Simulation summary

InGa₂AlSb₄ [R3m, rhombohedral] by SevenNet-0 (machine-learned potential) -> atomic volume 32 Å3/atom
Rb₃RhH₆ [Fm-3m, cubic], under uniaxial strain of -0.8% in the [110] direction by GGA-PBEsol -> low-frequency dielectric constant 8
diindium trisulfide [R-3, rhombohedral] by HSE -> calculated band-gap energy 1.4 eV [experiment: In2S3 (β, I41/amd): band gap 2.0 eV]
KZrF₅ [Immm, orthorhombic], (001)-plane biaxial strain: -1.5% by GGA-PBEsol (remark: without LO-TO splitting) -> highest phonon wavenumber at q = 0 (without LO–TO splitting) 592 cm⁻¹
CuBi₃O₆ [P2/m, monoclinic] by HSE -> minimum optical phonon frequency ω_min at the Γ point (imaginary modes negative) -45.67 cm⁻¹
MnCo₂FeN [P4/mmm, tetragonal] by HSE -> calculated band-gap energy 0.0 eV
NbRuO4 [Cmmm] by HSE -> bulk modulus 262 GPa
In₂Al₂Sb₃As [P-4m2, tetragonal] by GGA-PBEsol -> bulk modulus 51 GPa
TiNbCo₄Al₂ [Pmm2, orthorhombic] by SevenNet-l3i5 (machine-learned potential) (remark: without LO-TO splitting) -> highest phonon wavenumber at q = 0 (without LO–TO splitting) 394 cm⁻¹
Mg2HfO4 [C2/m], -0.75% biaxial strain in the (100) plane by GGA-PBEsol (remark: without LO-TO splitting) -> highest phonon wavenumber at q = 0 (without LO–TO splitting) 723 cm⁻¹
BiCuO₄ [Cmmm, orthorhombic], (001) plane strained biaxially by +1%, remaining dimensions unchanged by WC -> mean density of states in a window of roughly ±0.2 eV centred on EF 0.408 states/eV per atom
In₇Sn₂ [P-31m, trigonal] by GGA-PBEsol (remark: without LO-TO splitting) -> highest phonon wavenumber at q = 0 (without LO–TO splitting) 106 cm⁻¹